Simulation summary

RPBE predicts that in-plane Zr diffusion at the Cu(111)/TiN(111) coincidence interface (N-terminated TiN) (4:3 coincidence cell, rotation angle 30°, TiN strained by -2.4% and -2.4%) (remark: the same calculation in r2SCAN missed its lab check; an idealized interface; may depend on the cell's width) has a segregation energy from its most stable site in bulk Cu (negative if bound) of -2.96 eV. r2SCAN on HSE06 geometries predicts that W on Si's site in diamond cubic Si in Fd-3m (charge -1, spin 1/2, about D2d symmetry, nucleus: W with 4 Si at 2.41 Å, part of the defect and with the most spin) has a net spin on the atom (in its Voronoi cell) of 0.908 electrons. r2SCAN+rVV10 on rev-vdW-DF2 geometries gives an ordered monolayer of the silanetriol C10H7F17O3Si (O-H* + R-Si(OH)3 → O-Si(OH)2R* + H2O, R = 1H,1H,2H,2H-perfluorodecyl) on hydroxylated wurtzite ZnO(0001), with 5.6 bridging OH per nm² (3.7 molecules per nm², 2 per cell) (remark: not checked against measurements; the polar slab has an unscreened field; the silanes aren't cross-linked; protons moved, so the layer isn't quite the equation's product; includes a rearrangement of the surface) a reaction energy per molecule (from the uncoated surface and the gas, negative if favourable) of -2.26 eV. r2SCAN molecular dynamics predicts that one impact of a neutral 15 eV Ar atom on GaN(0001) covered with ¾ Cl per top-layer Ga (normal incidence, aimed 0.1 Å from the highest atom (Cl), path passing 0.13 Å from Cl 2.1 Å above the top and 0.40 Å from Ga at the top, slab at 0 K, depth below the host's highest atom (negative above)) (remark: the total energy wasn't well conserved; one trajectory, not a mean) has a kinetic energy of the slab (at 1.3 fs) of 0.00 eV, a kinetic energy of the slab (at 8.9 fs) of 0.00 eV, a kinetic energy of the slab (at 16.6 fs) of 0.02 eV, a kinetic energy of the slab (at 25.1 fs) of 1.01 eV, a kinetic energy of the slab (at 29.7 fs) of 3.40 eV and a kinetic energy of the slab (at 54.2 fs) of 9.98 eV. DFT-PBEsol gives an ordered alloy with Cr on 1 of 8 Ti sites in TiN in Fm-3m (neutral Ti7CrN8 cell of symmetry Fm-3m, in tension along [100], other stresses relaxed) (remark: not checked against measurements; earlier instabilities weren't tested; the pure host has one before its peak) an ideal tensile strength (first peak of the true stress) of 30.3 GPa, an engineering tensile strain at the peak stress of 17.5 % and a change in the ideal tensile strength from the pure host's of -14.6 %. rev-vdW-DF2//r2SCAN+rVV10 predicts that the reaction Sr* + 2 F* + SiI4(g) → Sr vacancy + SrFI(g) + SiFI3(g) at a top Sr atom (originally bonded to 7 F) on SrF₂(111) facet (A = 1.29 nm² per surface cell) (remark: r2SCAN+rVV10 missed its lab check on which materials etch) has an overall reaction energy per atom removed of 5.40 eV. hybrid DFT (HSE06) predicts that Y on Si's site in Si2CN4 in Aea2 (remark: not checked against measurements) has a zero phonon line (electron capture at charge 0) of 4.98 eV, a relaxation energy (electron capture at charge 0) of 1.13 eV, a mean phonon energy (electron capture at charge 0) of 91 meV, a classical barrier to nonradiative capture (electron capture at charge 0) of 3.27 eV, an emission peak if radiative (electron capture at charge 0) of 3.85 eV and an emission width at 300 K (electron capture at charge 0) of 0.78 eV. r2SCAN+rVV10 predicts that the reaction Si-O + HCl → Si-Cl + H-O of one molecule with one Si-O bond in normal-density SiO₂ continuous random network generated by bond switching (3-bond average, typical sites) (remark: barely checked against measurements; the glass is a bond-switching model; probably about 0.2 eV too low, to judge by coupled cluster on molecules; at some sites the attacked bond doesn't fully break) has a transition-state energy (relative to the free gas and the empty glass) of 1.79 eV and an activation barrier (from the molecule's lowest state beside the bond) of 1.82 eV. r2SCAN-D4//ωB97X-D3(BJ) predicts that the vapor-phase protolysis Rh(hfac)(CO)₂ + HI -> RhI(CO)₂ + Hhfac (Hhfac: hexafluoroacetylacetone (enol), hfac: hexafluoroacetylacetonate) (remark: the same calculation in ωB97M-V missed its lab check on transition metals' reaction enthalpies) has a reaction enthalpy at 298 K of 58.8 kJ/mol. r2SCAN+rVV10 gives S-substituted tetragonal Hf₀.₅Zr₀.₅O₂ (P42/nmc) with S on 1.56% of the anion sites (no applied stress, one SQS realization with cell contents Hf₁₆Zr₁₆O₆₃S) (remark: not checked against measurements) a shortest edge of the pseudocubic cell of 5.093 Å, a middle edge of the pseudocubic cell of 5.095 Å and a longest edge of the pseudocubic cell of 5.241 Å. rev-vdW-DF2 predicts that the reaction TiI4(g) + 4 SiH3Cl(g) → TiSi2(s) + 2 SiCl2(g) + 6 H2(g) + 2 I2(g) (remark: this method missed its lab check, putting depositions too far uphill) has an electronic reaction energy of 5.07 eV, a reaction free energy with each gas at 1 bar (200 °C) of 2.06 eV, a reaction free energy with each gas at 1 bar (300 °C) of 1.50 eV and a reaction free energy with each gas at 1 bar (400 °C) of 0.94 eV. r2SCAN+rVV10//rev-vdW-DF2 predicts that cyclo[C(CH3)CCCHCH(O)] adsorbed on Ir(100) (remark: the same calculation in rev-vdW-DF2 missed its lab check) has a formation energy (against CH4(g), H2O(g) and H2(g)) of 6.40 eV. DFT (r2SCAN) predicts that interstitial H in amorphous In-Sn-O with an In/Sn atomic ratio of 5/1 (charge +1, hydroxyl configuration, O coordinated to In at 2.12 Å and Sn at 2.26 Å, second-nearest O to H at 1.63 Å) (remark: a learned potential made the glass; this method's wavenumbers just missed their lab check) has a harmonic O-H stretch wavenumber of 3005 cm-1, a O-H bond length of 1.000 Å and a Bader charge of H of 0.61 e. DFT-PBEsol gives adsorbed Cl* on the (110) facet of NiAl in #221 ((5 4 1̄) vicinal without reconstruction, 10.5 Å wide terraces separated by steps running along [11̄1], Cl–Cl spacing 9.9 Å parallel to the steps) (remark: the same calculation in r2SCAN+rVV10 missed its lab check) a binding energy to the step (from its best terrace site to its best step site, positive if it gathers at steps) of 0.63 eV, a change in the step energy per length (on moving the Cl from the terrace to the step) of -64 meV/Å, a log10 of the ratio of its best step site's occupancy to its best terrace site's (dilute Boltzmann estimate at 25 °C) of 10.7, a log10 of the ratio of its best step site's occupancy to its best terrace site's (dilute Boltzmann estimate at 200 °C) of 6.7 and a log10 of the ratio of its best step site's occupancy to its best terrace site's (dilute Boltzmann estimate at 400 °C) of 4.7. DFT (r2SCAN) gives an In atom (bonded to 5 O; to 4 O without the defect; 3.65 Å from the defect) at an O vacancy (charge +2; the missing O was bonded to 3 In; nearest metals In at 2.5 Å, In at 2.6 Å, In at 2.6 Å, In at 3.4 Å and In at 3.4 Å) in amorphous In-Zn-O with In:Zn = 5:1 (remark: not checked against measurements; a learned potential made the glass; without the cell's charged background, about 0.2 eV higher per unit of positive charge; with the core hole its sign may differ) an initial-state In 1s binding-energy shift (relative to its element's mean in the defect-free film) of 0.79 eV and an initial-state In 1s binding-energy shift (relative to the same atom without the defect) of 0.08 eV. DD-PBE0 predicts that interstitial H in amorphous In-Zn oxide (In:Zn = 1:3) (Fermi level at the conduction band minimum, against ½H2) (remark: a learned potential made the glass; not checked against measurements) has a standard deviation over sites of the formation energy (charge +1) of 0.22 eV.